First-principles data

* Ge-Ge bond cleavage in Ge(GeH3)(OH)2-GeH3 (a cluster model of germanium) by OH⁻ in aqueous solution, extra explicit waters: 6, etchant: 1 M, mechanism: associative: PBE0-D3(BJ)/SMD//B3LYP-D4 (remark: this method missed its lab check) Gibbs energy ΔG of the post-reactive complex relative to the reactants at infinite separation (25 °C) -4.6 kJ mol⁻¹